1. the reaction RhO(EtCp)* → RhO* + (EtCp)* on Rh(111): rev-vdW-DF2 (remark: DFT didn't follow the whole path) Rh-C separation at the saddle point for the dissociating bond 2.92 Å, transition-state imaginary-mode wavenumber with immobile slab atoms, sign dropped 36 cm^-1, net Bader charge on the adsorbate in the activated complex -0.74 e, zero-point energy correction to the forward activation energy -0.11 eV